Compound, Space group, Method, Result
SrPbTi2O6, Amm2, r2SCAN, ρ 6.52 g/cc; ΔE vs. competing phases 6 meV atom⁻¹; cohesive energy 6.10 eV per atom
lithium disilicate, #37, r2SCAN, "BTE-calculated LTC along the a axis at room temperature using r2SCAN 8.33 W/m·K; lattice thermal cond. κ_latt ∥ b (T = 300 K, r2SCAN, Boltzmann eq.) 6.69 W/m·K; lattice thermal conductivity along the c axis at room temperature (BTE, r2SCAN) 11.13 W/m·K; MFP below which phonons contribute 50% of κ_lat at room temperature (r²SCAN, BTE) 76.1 nm; r2SCAN-BTE orientationally averaged lattice thermal conductivity at room temperature in the isotopically pure limit 8.78 W/m·K; relative weight of four-phonon processes in the scattering of heat-conducting phonons at room temperature (r2SCAN Boltzmann transport) 15.0 %"